| Formula | System | Functional | Remark | Result |
|---|---|---|---|---|
| thermal atomic layer deposition of rhodium from [Rh(C₂H₄)₂(acac)] and Zn(C₂H₅)₂ on the Rh(111) surface | doses: 10 Pa for 2 s then 100 Pa for 10 s, with 5 s purges, acac: acetylacetonate | a mean-field microkinetic model on optB88-vdW//rev-vdW-DF2 (worse than guessing on published processes) | this model missed its lab check; the model has no sink for the precursor's carbon, so any that stays limits growth; saturation is unsure, as dense layers rebuild the surface; self-limited growth, with solid C favoured | net growth per cycle (GPC) of Rh at 400 °C 0.37 atoms/nm² |
| pseudomorphic In0.5Ga0.5P on GaAs(001) | As atom (bonded to 4 Ga at 2.45 to 2.46 Å; 2.1 Å into the GaAs from the interface) in a stack | r2SCAN ΔSCF on HSE06 geometries | atoms' shifts narrowly missed their lab check; one small model of the interface; the alloy is an ordered stand-in | As 3d binding energy shift relative to the average inside the GaAs layer 0.00 eV |
| O interstitial in amorphous In-Ga-Zn-O (In:Ga:Zn = 3:1:2) | site of a peroxide dumbbell at defect charge 0, one O lying 2.16 Å from Zn and 2.21 and 2.40 Å from two In, its partner 2.12 and 2.25 Å from two In | DFT-HSE06 | a learned potential made the glass; not checked against measurements, and a related check on crystals missed; one site in one model; includes a lasting rearrangement of the glass | (0/-2) thermodynamic transition level above the valence band edge 1.35 eV |
| electron-induced dipolar dissociation of gaseous GaFBr into Br⁻ and GaF⁺ | - | CCSD(T)//ωB97X-D3(BJ) | not checked against measurements | thermochemical threshold at 0 K 8.61 eV |